Calculated properties

Q: What does transition-state theory on HSE06-D3(BJ)//r²SCAN+rVV10 give for the reaction MoO2Cl2 → MoO2Cl2* (in which the surface's O-Si bond parts) at a full inhibitor layer of aniline (bound by aniline → C6H6N* + H*; 1.4 per nm²), less one molecule per cell, on dried amorphous SiO₂ with 1.4 × 10¹⁴ free OH/cm² and strained, exposed surface Si (1.45 nm² periodic slab, gas held at 10 Pa) (remark: not checked against measurements; an unconfirmed saddle; its electronic state is in doubt; one patch of a glass that a learned potential made; the slab has a lower form; with estimated vibrations)?
A: The k_B T² d ln k/dT for the reaction from the adsorbed state at 400 °C is 0.19 eV, the log10 of the first-order rate constant for reaction of the adsorbed species, in s⁻¹, at 400 °C is 11.8 and the base-10 logarithm of the per-site forward rate in s⁻¹ at 400 °C, assuming no reverse reaction is 3.1.

Q: What does transition-state theory on optB88-vdW//r²SCAN+rVV10 give for the reaction BuCCH → C6H9* + H* (by C-H scission, opening one of the surface's Si-N bonds; BuCCH = 1-hexyne) on amorphous Si3N4 with 4.3 NH2 and 4.3 NH per nm² (1.16 nm² cell, gas at 10 Pa) (remark: r2SCAN+rVV10 missed its lab check on sticking probabilities; its edge-sharing tetrahedra may be unusually reactive; one patch of a glass that a learned potential made; the slab has a lower form)?
A: The k_B T² d ln k/dT for the reaction from the adsorbed state at 250 °C is 1.63 eV, the log10 of the first-order rate constant for reaction of the adsorbed species, in s⁻¹, at 250 °C is -3.6, the decadic logarithm of the reverse reaction rate constant, k in s⁻¹, at 250 °C is -0.4 and the base-10 logarithm of the per-site forward rate in s⁻¹ at 250 °C, assuming no reverse reaction is -9.0.

Q: What does transition-state theory on r²SCAN+rVV10 give for the reaction O-H* + MoF6 → O-MoF5* + HF at a full inhibitor layer of (dimethylamino)trimethylsilane (bound by SiMe3(NMe2) + H* → SiC3H9* + C2H7N; 2.7 per nm²), less one molecule per cell, on amorphous Al₂O₃ with 7.2 OH/nm² (1.11 nm² periodic slab, gas held at 10 Pa) (remark: not checked against measurements; one patch of a glass that a learned potential made; the slab has a lower form; with estimated vibrations)?
A: The k_B T² d ln k/dT for the reaction from the adsorbed state at 400 °C is 0.66 eV, the lg(A/s⁻¹) for the forward reaction of the adsorbed reactant, T = 400 °C is 13.2, the log10 of the first-order rate constant for reaction of the adsorbed species, in s⁻¹, at 400 °C is 8.3, the decadic logarithm of the reverse reaction rate constant, k in s⁻¹, at 400 °C is 5.2 and the decadic logarithm of the reaction probability per incident molecule at 400 °C is -2.1.

Q: What does transition-state theory on optB88-vdW//r²SCAN+rVV10 give for the reaction Hthd → C11H19O2* + H* (by C-H scission; Hthd = 2,2,6,6-tetramethyl-3,5-heptanedione (enol)) on clean Ru(0001) surface (1.57 nm² periodic slab, gas held at 10 Pa) (remark: r2SCAN+rVV10 missed its lab check on sticking probabilities)?
A: The k_B T² d ln k/dT for the reaction from the adsorbed state at 250 °C is 0.43 eV, the log10 of the first-order rate constant for reaction of the adsorbed species, in s⁻¹, at 250 °C is 9.0, the decadic logarithm of the reverse reaction rate constant, k in s⁻¹, at 250 °C is 7.2 and the decadic logarithm of the reaction probability per incident molecule at 250 °C is 0.0.

Q: What does transition-state theory on r²SCAN+rVV10 give for the reaction OH* + EtSH → SEt* + H2O (EtSH = ethanethiol) on amorphous HfO2 with 6.7 OH per nm² (1.19 nm² cell, gas at 10 Pa) (remark: this method missed its lab check on sticking probabilities; an approximate top, which may be no true saddle; one patch of a glass that a learned potential made)?
A: The k_B T² d ln k/dT for the reaction from the adsorbed state at 250 °C is 0.29 eV, the lg(A/s⁻¹) for the forward reaction of the adsorbed reactant, T = 250 °C is 12.2, the log10 of the first-order rate constant for reaction of the adsorbed species, in s⁻¹, at 250 °C is 9.4, the decadic logarithm of the reverse reaction rate constant, k in s⁻¹, at 250 °C is 11.2 and the decadic logarithm of the reaction probability per incident molecule at 250 °C is -2.5.

Q: What does transition-state theory on optB88-vdW//r²SCAN+rVV10 give for the reaction Mo(PhEt)2 → C16H19Mo* + H* (by C-H scission; Mo(PhEt)2 = bis(ethylbenzene)molybdenum) at a full inhibitor layer of ethanol (bound by EtOH → C2H5O* + ½ H2; 5.9 per nm²) on clean Mo(110) surface (1.54 nm² periodic slab, gas held at 10 Pa) (remark: not checked against measurements; an unconfirmed saddle; with estimated vibrations)?
A: The k_B T² d ln k/dT for the reaction from the adsorbed state at 250 °C is 1.02 eV, the log10 of the first-order rate constant for reaction of the adsorbed species, in s⁻¹, at 250 °C is 2.7, the decadic logarithm of the reverse reaction rate constant, k in s⁻¹, at 250 °C is 3.4 and the decadic logarithm of the reaction probability per incident molecule at 250 °C is -10.6.

Q: What does transition-state theory on optB88-vdW//r²SCAN+rVV10 give for the reaction aniline → NHPh* + H* (by N-H scission) on bare WC(0001), ending in W (0.88 nm² periodic slab, gas held at 10 Pa) (remark: r2SCAN+rVV10 missed its lab check on sticking probabilities)?
A: The k_B T² d ln k/dT for the reaction from the adsorbed state at 250 °C is 0.76 eV, the log10 of the first-order rate constant for reaction of the adsorbed species, in s⁻¹, at 250 °C is 6.1, the decadic logarithm of the reverse reaction rate constant, k in s⁻¹, at 250 °C is 3.6 and the decadic logarithm of the reaction probability per incident molecule at 250 °C is 0.0.

Task: estimate the transition-state theory on optB88-vdW//r²SCAN+rVV10 result for the reaction Hf(NMe2)4 → C8H23HfN4* + H* (by C-H scission; Hf(NMe2)4 = tetrakis(dimethylamido)hafnium) at a full inhibitor layer of methanethiol (bound by MeSH → CH3S* + ½ H2; 8.1 per nm²), less one molecule per cell, on clean W(110) surface (1.48 nm² periodic slab, gas held at 10 Pa) (remark: not checked against measurements; an unconfirmed saddle; the reference layer relaxed to a lower form; with estimated vibrations).
Answer: k_B T² d ln k/dT for the reaction from the adsorbed state at 250 °C 2.70 eV, log10 of the first-order rate constant for reaction of the adsorbed species, in s⁻¹, at 250 °C -17.5 and decadic logarithm of the reaction probability per incident molecule at 250 °C -28.3

Task: estimate the transition-state theory on optB88-vdW//r²SCAN+rVV10 result for the reaction O-H* + MoCl5 → O-MoCl4* + HCl at a full inhibitor layer of acetic acid (bound by AcOH + OH* → C2H3O2* + H2O; 3.9 per nm²), less one molecule per cell, on amorphous Ta₂O₅ with 4.7 OH/nm² (1.27 nm² periodic slab, gas held at 10 Pa) (remark: not checked against measurements; one patch of a glass that a learned potential made; the slab has a lower form; with estimated vibrations).
Answer: k_B T² d ln k/dT for the reaction from the adsorbed state at 400 °C 1.03 eV, log10 of the first-order rate constant for reaction of the adsorbed species, in s⁻¹, at 400 °C 5.5, decadic logarithm of the reverse reaction rate constant, k in s⁻¹, at 400 °C 6.8 and decadic logarithm of the reaction probability per incident molecule at 400 °C 0.0

Task: estimate the transition-state theory on optB88-vdW//r²SCAN+rVV10 result for the reaction O-H* + Ru(EtCp)(NC4H4) → O-Ru(EtCp)* + pyrrole (Ru(EtCp)(NC4H4) = (ethylcyclopentadienyl)(pyrrolyl)ruthenium) on Mo native oxide, modeled as a-MoO₃ with 4.1 OH/nm² (1.46 nm² periodic slab, gas held at 10 Pa) (remark: r2SCAN+rVV10 missed its lab check on sticking probabilities; an upper limit; from a constrained structure, not a true saddle; one patch of a glass that a learned potential made; with estimated vibrations).
Answer: k_B T² d ln k/dT for the reaction from the adsorbed state at 250 °C 0.43 eV, log10 of the first-order rate constant for reaction of the adsorbed species, in s⁻¹, at 250 °C 8.5 and decadic logarithm of the reaction probability per incident molecule at 250 °C 0.0

Task: estimate the transition-state theory on r²SCAN+rVV10 result for the reaction [C2H5O]* + MoF6 → F* + [C2H5O]MoF5 at a full inhibitor layer of ethanol (bound by EtOH → C2H5O* + ½ H2; 6.7 per nm²) on clean TiN(100) surface (1.78 nm² periodic slab, gas held at 10 Pa) (remark: not checked against measurements; each molecule is taken to wait as the bound ion; from a constrained structure, not a true saddle; its electronic state is in doubt; the adsorbed precursor is ionized, so this holds only at about one per cell; with estimated vibrations).
Answer: k_B T² d ln k/dT for the reaction from the adsorbed state at 400 °C 0.92 eV, lg(A/s⁻¹) for the forward reaction of the adsorbed reactant, T = 400 °C 10.8 and log10 of the first-order rate constant for reaction of the adsorbed species, in s⁻¹, at 400 °C 3.9

Q: What does transition-state theory on rev-vdW-DF2//r²SCAN+rVV10 give for the reaction Ru(EtCp)2 → C14H17Ru* + H* (by C-H scission; Ru(EtCp)2 = bis(ethylcyclopentadienyl)ruthenium) at a full inhibitor layer of diethyl sulfide (bound by Et2S → C4H9S* + ½ H2; 2.7 per nm²) on bare Cu(111) (1.48 nm² cell, gas at 10 Pa) (remark: not checked against measurements; an unconfirmed saddle; the inhibitors move aside, over an unknown barrier; with estimated vibrations)?
A: The k_B T² d ln k/dT for the reaction from the adsorbed state at 250 °C is 1.61 eV, the log10 of the first-order rate constant for reaction of the adsorbed species, in s⁻¹, at 250 °C is -1.7, the decadic logarithm of the reverse reaction rate constant, k in s⁻¹, at 250 °C is 8.7 and the decadic logarithm of the reaction probability per incident molecule at 250 °C is -15.3.

Task: estimate the transition-state theory on HSE06-D3(BJ)//r²SCAN+rVV10 result for the reaction B2H6 → B2H5* + H* on clean Si(100)-p(2×2) with buckled dimers (1.18 nm² periodic slab, gas held at 10 Pa) (remark: r2SCAN+rVV10 missed its lab check on sticking probabilities; a lower path may exist; other bonds change too).
Answer: k_B T² d ln k/dT for the reaction from the adsorbed state at 250 °C 0.01 eV, log10 of the first-order rate constant for reaction of the adsorbed species, in s⁻¹, at 250 °C 11.6, decadic logarithm of the reverse reaction rate constant, k in s⁻¹, at 250 °C -1.6 and base-10 logarithm of the per-site forward rate in s⁻¹ at 250 °C, assuming no reverse reaction 4.4

Q: What does transition-state theory on r²SCAN+rVV10 give for the reaction Hf(NMe2)4 → C8H23HfN4* + H* (by C-H scission; Hf(NMe2)4 = tetrakis(dimethylamido)hafnium) at a full inhibitor layer of butanethiol (bound by BuSH → C4H9S* + ½ H2; 5.4 per nm²), less one molecule per cell, on clean Pt(111) surface (1.67 nm² periodic slab, gas held at 10 Pa) (remark: not checked against measurements; an unconfirmed saddle; with estimated vibrations)?
A: The k_B T² d ln k/dT for the reaction from the adsorbed state at 250 °C is 1.62 eV, the lg(A/s⁻¹) for the forward reaction of the adsorbed reactant, T = 250 °C is 9.2, the log10 of the first-order rate constant for reaction of the adsorbed species, in s⁻¹, at 250 °C is -6.4 and the decadic logarithm of the reaction probability per incident molecule at 250 °C is -19.3.

Task: estimate the transition-state theory on HSE06-D3(BJ)//r²SCAN+rVV10 result for the reaction O-[C6H11]* + Ru(EtCp)2 → O-Ru(EtCp)* + [C6H11]EtCp (Ru(EtCp)2 = bis(ethylcyclopentadienyl)ruthenium) at a full inhibitor layer of 3-hexyne (bound by hexyne + H* → C6H11*; 2.7 per nm²) on amorphous TiO₂ with 4.1 OH/nm² (1.46 nm² periodic slab, gas held at 10 Pa) (remark: not checked against measurements; a higher saddle may lie on the way; an unconfirmed saddle; one patch of a glass that a learned potential made; with estimated vibrations).
Answer: k_B T² d ln k/dT for the reaction from the adsorbed state at 250 °C 3.41 eV, log10 of the first-order rate constant for reaction of the adsorbed species, in s⁻¹, at 250 °C -20.1, decadic logarithm of the reverse reaction rate constant, k in s⁻¹, at 250 °C -3.7 and decadic logarithm of the reaction probability per incident molecule at 250 °C -32.7

Q: What does transition-state theory on optB88-vdW//r²SCAN+rVV10 give for the reaction Hf(NMe2)4 → C8H23HfN4* + H* (by C-H scission; Hf(NMe2)4 = tetrakis(dimethylamido)hafnium) at a full inhibitor layer of pyridine (bound by pyridine → C5H4N* + H*; 3.8 per nm²) on pristine C54-TiSi₂(001) (1.57 nm² periodic slab, gas held at 10 Pa) (remark: not checked against measurements; the slab has a lower form; with estimated vibrations)?
A: The k_B T² d ln k/dT for the reaction from the adsorbed state at 250 °C is 2.35 eV, the log10 of the first-order rate constant for reaction of the adsorbed species, in s⁻¹, at 250 °C is -14.5, the decadic logarithm of the reverse reaction rate constant, k in s⁻¹, at 250 °C is 2.8 and the decadic logarithm of the reaction probability per incident molecule at 250 °C is -25.8.